Calculated properties

With r2SCAN+rVV10, we obtain for Y- and Ta-codoped o-Hf0.5Zr0.5O2 (Pca2₁), Y at 6.25% and Ta at 6.25% of the cation sublattice ((001) layer biaxially strained by +2%, one Hf14Zr14Y2Ta2O64 quasirandom cell, no configurational averaging) a mean bond distance of Zr to its bonded neighbours of 2.157 Å.